Computed values

Compound & Theory & Remark & Energy change of the surface reaction, each species adsorbed on its own [eV] \\
\hline
MoO$_2$(CH$_3$)F(a) → MoO$_2$F(a) + CH$_3$(a) on the molybdenum (110) surface & rev-vdW-DF2 & this method puts whole depositions too far uphill & -0.57 \\